Calculated properties

When argon interstitial migration in zirconium disilicide (ZrSi2) [Cmcm, No. 63] (host Si pushed off its site and replaced by Ar in the relaxed initial state) is calculated with RPBE on rescaled r2SCAN geometries (remark: not checked against measurements; the small cell strains the saddle, raising its energy; reaching this path from the most stable site may cost more), the Em in the (010) plane (w/o ZPE) is 0.71 eV and the ZPE-corrected (010) in-plane migration barrier (ZPE from r2SCAN) is 0.70 eV. When argon interstitial migration in titanium disilicide (TiSi2) [Fddd, No. 70] (resting configuration: Ar substitutes for Si and expels it, lattice constants ordered a < b < c) is calculated with r²SCAN (remark: not checked against measurements; the small cell strains the interstitial, raising its energy; the small cell strains the saddle, raising its energy; an unconverged hop may be higher; a lower path may have been missed; by separate channels that join only at a higher energy), the Em in the (010) plane (w/o ZPE) is 1.03 eV and the Em in the (010) plane (incl. ZPE) is 1.03 eV.